In6P5Sb (space group Pm), Zn on the In site (site 6 of 6), 1/12 substitution; PBE; lattice parameter a: 7.413 Å; cell parameter along the b axis: 4.197 Å; c-axis length: 10.52 Å; average distance from the dopant site to its 4 nearest neighbors: 2.442 Å; ΔV/V (per-atom volumes): -2.550 %
Cd2TeS (space group P-4m2); RPBE; elastic Debye temperature θ_D: 172.6 K
phenacite-type Ge3N4, (0001) face, thickness t = 4.7 Å; PBE; E_surf: 2.00 J/m²
GaAlO3 (space group R3c), (11-20) face, thickness t = 9.8 Å; PBE+D3 (remark: doubtful: it includes the strain energy of another functional's geometry); E_surf: 2.07 J/m²
InGaAl2O6 (space group R3), neutral In-on-Al antisite (site 1 of 2), 40-atom cell, from the pure elements; MACE-MPA-0 (machine-learned potential); formation energy: 4.33 eV
Ga3As2P (space group I-4m2), (100) surface, 4.0 Å film; PBE0@PBE; ionization potential: 6.05 eV
Ge2SbGaTe4Se (space group P3m1); rVV10; calculated energy gap between occupied and unoccupied states: 0.000 eV
In2TeS2 (space group Imm2); PET-OMAD-S (machine-learned potential); volume per atom: 28.6 Å^3/atom
Cd4TeSe3 (space group P-43m); revPBE+D3(BJ); arithmetic mean of the Voigt and Reuss shear moduli: 10.69 GPa; polycrystalline Young's modulus (Hill): 29.92 GPa; E_mix (ref. CdTe and CdSe, both F-43m): 8.458 meV atom⁻¹; VRH Poisson's ratio: 0.399; polycrystalline longitudinal elastic wave velocity v_l: 3.349 km s⁻¹; aggregate shear-wave velocity V_S: 1.372 km s⁻¹
gamma′-Ni3Ga, (111) face, thickness t = 6.1 Å; PBE; electronic DOS in a window of about ±0.2 eV centered on the Fermi energy: 0.997 states/eV per atom; spin polarization near the Fermi level: -53.31 %; largest single-site spin moment (m_max): 0.353 Bohr magnetons
B20 CoSi (space group P213), (001) surface, 11.0 Å film; PBEsol; work function Φ: 4.62 eV; vs expt.: CoSi (P213): work function = 4.87 eV (polycrystal)
WC-type NbN (space group P-6m2), (11-20) face, thickness t = 7.3 Å; PET-MAD-S 1.6 (machine-learned potential); E_surf: 3.31 J/m²